First-principles data

Calculations on CrPd₃ (I4/mmm) (at a pressure of 7.5 GPa) with PBEsol+DMFT yield a long-time d-shell moment in the paramagnet (maximum over sites) of 4.122 μ_B and a max. instantaneous d moment of 4.245 μ_B.
Calculations on C₄H₆O₂S₂ (P1̄) (at a pressure of 6 GPa) with DD-r2SCANH yield a theoretical minimum vertical band gap of 4.817 eV.
Calculations on C₆H₁₂N₄O₈Ge (P1̄) with MS1 (remark: doubtful) yield an electron band mass of 9.14 m₀.
Calculations on Ti₂Co₃Ga (R3̄m) with DFT-PBEsol yield a N(E) within ~0.2 eV of E_F of 0.962 states/eV per atom, a VRH shear modulus G of 101.9 GPa, a VRH Young's modulus of 262.1 GPa, an elastic constant C11 of 360.9 GPa, an elastic constant C12 of 112.5 GPa and an elastic constant C13 of 132.2 GPa.
With PET-OMat-S (machine-learned potential), we obtain for BaAlBr₆ (Fm3̄m) (at a pressure of 3 GPa) a mean atomic volume of 41.2 Å^3/atom.
With DFT-HSE06, we obtain for CaCu₂SiTe₃S (Pc) an optical absorption threshold at 10 per micron of 2.702 eV, a 589 nm reflectivity of 26.01 %, a n(589 nm) of 3.082, an optical extinction coefficient at a wavelength of 589 nm of 0.000, a n(193 nm) of 2.168 and an optical extinction coefficient at a wavelength of 193 nm of 1.822.
Calculations on Cr₂OSBr₂ (Pmmn) with DFT-HSE06 yield a maximum site-projected spin moment of 3.061 μ_B.
With DFT-PBEsol, we obtain for B2 CoGa (Pm-3m) (at 20 GPa) a N(E) within ~0.2 eV of E_F of 0.618 states/eV per atom and a mean magnitude of the group velocity on the Fermi surface of 2.866 10⁵ m/s.
With DFT-PBEsol, we obtain for B2PAs (P3m1) (-2.4% biaxial strain in the (0001) plane) a length of lattice vector a of 3.194 Å, a lattice parameter c of 5.445 Å, a calculated density of 4.403 g/cm³, an average nearest-neighbor distance ⟨d_NN⟩ of 1.965 Å, a minimum distance from B to its nearest neighbors of 1.954 Å and a first-shell B bond distance (max.) of 2.082 Å.
With DFT-HSE06, we obtain for Mn3Cu3Se8 (R-3m) (spins 120° order) a magnetic moment of 0.00 μB/atom.
With DFT-r2SCAN, we obtain for In₂AlSb₃ (I4/mmm) (+1.5% [110] uniaxial strain) a mean atomic volume of 26.9 Å^3/atom.
Calculations on iron antimonate (FeSbO₄) (I4₁md) ((001) plane strained biaxially by -2.4%) with PET-OMat-S (machine-learned potential) yield a strain energy E_s of 12.61 meV per atom and a mean biaxial stress (tension positive) of -7.632 GPa.